Calculated properties

rVV10 run on ordered MoSSe₀.₅Te₀.₅ in C2/m, #12 (remark: without LO-TO splitting) finished: maximum zone-center phonon frequency (no LO-TO splitting) = 401 1/cm
HSE run on HgS₃Se₃Zn₅ in Pm, #6, neutral mercury-on-sulfur antisite defect (next to 4 Zn), supercell size: 24 atoms finished: calculated max. energy gap near EF = 1.403 eV
rVV10 run on HS₂Sb in P-1, #2, neutral antimony vacancy, 32-atom supercell, referenced to the pure elements finished: energy of formation = 2.78 eV
GGA-PBEsol run on Ir₅Rh in Amm2, #38, (110) surface plane, film 3.5 angstroms in thickness finished: WF = 5.14 eV
r²SCAN run on Mg₆Sn₃Sr₂ in P31m, #157, neutral magnesium-on-tin antisite defect, supercell size: 33 atoms finished: electronic density of states near the Fermi level (within about 0.4 eV) = 0.341 states/eV per atom
GGA-PBEsol run on Co₂Ga₂Sr in I4/mmm, #139, (100) surface plane, film 6.2 angstroms in thickness (remark: doubtful) finished: spin polarisation of the electronic states near the Fermi level = -55.02 %
HSE run on AlPd₃Zn₂Zr₃ in Cm, #8, zinc-site gallium, 1 in every 12 substituted finished: substitution energy = -0.76 eV
GGA-PBEsol run on C₂F₃Sc₄, carbon-site nitrogen in a sheet, 1 in every 8 substituted finished: electronic density of states near the Fermi level (within about 0.4 eV) = 0.298 states/eV per atom
r²SCAN run on FeHf₄ in I4/m, #87, (100) surface plane, film 11.5 angstroms in thickness finished: surface formation energy = 2.14 J/m2
DFT-LDA run on AuBaScSe₃ in Cmcm, #63 finished: calculated max. energy gap near EF = 0.756 eV, calculated highest occupied to lowest unoccupied eigenvalue gap = 0.756 eV
HISS run on KLaO₆Ti₂ in Imm2, #44, lanthanum-site barium, 1 in every 4 substituted finished: calculated highest occupied to lowest unoccupied eigenvalue gap = 0.000 eV
PET-OMAD-S (machine-learned potential) run on Bi₃Pd₁₂Pt in P4/mmm, #123, neutral platinum-on-palladium antisite defect (site 2 of 5), 32-atom supercell, referenced to the pure elements finished: energy of formation = 0.27 eV